Ca3Mn3SnGe2 (P4/nmm) was studied in r2SCAN+rVV10, where its formation energy per atom equals -0.59 eV/atom.